DFT results

* ordered Mg0.25Zn0.75Se (P-43m, #215), point defect Ru_Mg, ordered phase of the alloy: hybrid DFT (HSE06) ZPL (h⁺ capture at q = -1) 1.98 eV, Franck-Condon shift dFC for capture of a hole by a center of charge -1 0.21 eV, average phonon energy for hole capture in charge state -1 23 meV, lower bound on the Huang–Rhys factor S for hole capture in charge state -1 9.0, ΔEb (classical, nonradiative hole capture, q = -1) 3.75 eV, Eem (radiative h⁺ capture, initial charge -1) 1.77 eV
* ordered Sc0.125Al0.875N (Cm, #8), point defect Ce_Al, ordered-alloy cell, site 2a, N coordination number 4, mean interatomic distance to these N atoms 1.91 Å: r2SCAN with HSE06 band edges (remark: not checked against measurements) ZPL (h⁺ capture at q = 0) 2.83 eV, Franck-Condon shift dFC for capture of a hole by a center of charge 0 0.60 eV, average phonon energy for hole capture in charge state 0 79 meV, lower bound on the Huang–Rhys factor S for hole capture in charge state 0 7.6, ΔEb (classical, nonradiative hole capture, q = 0) 2.07 eV, emission bandwidth at 300 K for hole capture by a center of charge 0 0.54 eV
* MgAl2O4 spinel (Fd-3m, #227), point defect Ti_Al: hybrid DFT (HSE06) (remark: this method missed its lab check on levels) ZPL (h⁺ capture at q = 0) 3.97 eV, Franck-Condon shift dFC for capture of a hole by a center of charge 0 1.20 eV, average phonon energy for hole capture in charge state 0 81 meV, lower bound on the Huang–Rhys factor S for hole capture in charge state 0 14.7, ΔEb (classical, nonradiative hole capture, q = 0) 1.62 eV, Eem (radiative h⁺ capture, initial charge 0) 2.78 eV
* ferroelectric LiNbO3 (R3c, #161), point defect K_i: hybrid DFT (HSE06) (remark: a lower state may be missing; the guest may have taken a host atom's site; this method missed its lab check on levels) ZPL (h⁺ capture at q = 0) 4.37 eV, Franck-Condon shift dFC for capture of a hole by a center of charge 0 0.48 eV, average phonon energy for hole capture in charge state 0 50 meV, lower bound on the Huang–Rhys factor S for hole capture in charge state 0 9.8, ΔEb (classical, nonradiative hole capture, q = 0) 7.78 eV, Eem (radiative h⁺ capture, initial charge 0) 3.88 eV